When Ag2RuSc3 (No. 123) (in the Sc3RuPt2 lattice) is calculated with GGA-PBEsol, the (ρλ)_c is 8.705 10⁻¹⁶ Ω m².
When YAgCuSi2 (I-4m2) is calculated with r²SCAN, the (ρλ)_c is 19.95 10⁻¹⁶ Ω m².
We ran r²SCAN on ordered Ti0.5Zr0.5C (No. 166) and found that its (ρλ)_c is 24.12 10⁻¹⁶ Ω m².
When Cu3ZnGa2 (P4/mmm) is calculated with r²SCAN, the (ρλ)_c is 12.98 10⁻¹⁶ Ω m².
We ran r²SCAN on La2SbO2 (No. 139) and found that its (ρλ)_c is 6130 10⁻¹⁶ Ω m².
We ran r²SCAN on Zn2Ag2LaBa (No. 164) and found that its (ρλ)_c is 41.95 10⁻¹⁶ Ω m².
When Zn2AgAu2Ba (No. 164) is calculated with r²SCAN, the (ρλ)_c is 53.88 10⁻¹⁶ Ω m².
We ran GGA-PBEsol on Zn4La (No. 139) (in the LaAu4 lattice) and found that its (ρλ)_c is 16.14 10⁻¹⁶ Ω m².
We ran GGA-PBEsol on Zn2InAl2 (I4/mmm) and found that its (ρλ)_c is 19.71 10⁻¹⁶ Ω m².
We ran r²SCAN on Al2Pt3Sr (No. 191) (in the LaPt3Al2 lattice) and found that its (ρλ)_c is 7.221 10⁻¹⁶ Ω m².
We ran r²SCAN on CdGa (P-6m2) (on the lattice of MgGa) and found that its (ρλ)_c is 6.577 10⁻¹⁶ Ω m².
When alpha-zirconium (No. 194) is calculated with r²SCAN, the (ρλ)_c is 11.81 10⁻¹⁶ Ω m².
When Al2ZnAgLa (No. 119) is calculated with r²SCAN, the (ρλ)_c is 11.62 10⁻¹⁶ Ω m².
We ran r²SCAN on Au5Y (No. 191) (in the YZn5 lattice) and found that its (ρλ)_c is 8.234 10⁻¹⁶ Ω m².
When PtAl4Sn (P4/mmm) is calculated with r²SCAN, the (ρλ)_c is 17.62 10⁻¹⁶ Ω m².
When Ga4MgSr (No. 191) is calculated with r²SCAN, the (ρλ)_c is 16.39 10⁻¹⁶ Ω m².